According to DFT-PBE, CrLaO3 [Pnma] (ferromagnetic (110) sheets with alternating magnetization) has a density of 6.662 g/cm³ and a mean distance to the nearest neighbour of 2.076 Å. When CrLaO3 (perovskite, Pnma) is measured, the density is 6.74 g/cm³.